First-principles data

Ti8Al4CN3 [P-3m1, No. 164]
functional: r2SCAN
field gradient Vzz (C): 0.37 ×10²¹ V/m²
field gradient's asymmetry (C): 0.00

C20H18I2N2O6Pd [P-1, No. 2]
functional: r²SCAN+rVV10
field gradient Vzz (N): -1.73 ×10²¹ V/m²
field gradient's asymmetry (N): 0.77
quadrupole coupling size (N): 0.856 MHz
highest NQR line (N): 0.808 MHz
field gradient Vzz (I): 71.0 ×10²¹ V/m²
field gradient's asymmetry (I): 0.16

CaSbF5 [Cc, No. 9]
functional: r2SCAN
field gradient Vzz (Ca): 3.04 ×10²¹ V/m²
field gradient's asymmetry (Ca): 0.26
quadrupole coupling size (Ca): 3.00 MHz
highest NQR line (Ca): 0.639 MHz
field gradient Vzz (Sb): -25.8 ×10²¹ V/m²
field gradient's asymmetry (Sb): 0.38

C2H2K2N8O5 [Pnna, No. 52]
functional: r²SCAN+rVV10
field gradient Vzz (C): 1.68 ×10²¹ V/m²
field gradient's asymmetry (C): 0.03
field gradient Vzz (H): 3.69 ×10²¹ V/m²
field gradient's asymmetry (H): 0.11
quadrupole coupling size (H): 0.255 MHz
highest NQR line (H): 0.198 MHz